Simulation summary

Formula  Case  Functional  Remark  Activation barrier from the adsorbed reactant [eV]
reaction MoCp(CO)2(NO)* → Mo(CO)2(NO)* + (Cp)* on Mo(110) precovered with 11.4 H per nm²  in-plane cell area 1.75 nm²  optB88-vdW//rev-vdW-DF2  the same calculation in rev-vdW-DF2 missed its lab check on clean surfaces' barriers; an adsorbed state may be short-lived; DFT didn't follow the whole path  4.29
reaction Ru(CH3NC(CH2)NCH3)(Me-amd)(CO)2* → Ru(Me-amd)(CO)2* + CH3NC(CH2)NCH3* on Ru(10-11)  Me-amd: N,N'-dimethylacetamidinate  r²SCAN+rVV10//rev-vdW-DF2  the same calculation in rev-vdW-DF2 missed its lab check  0.79